Calculated properties

DFT (PBEsol) run on NaAgF4 [I4/mcm], neutral Na-on-Ag antisite, 24-atom cell, from the pure elements (remark: doubtful: the cell, or its vacuum, may be too small for this result) finished: formation energy = 0.36 eV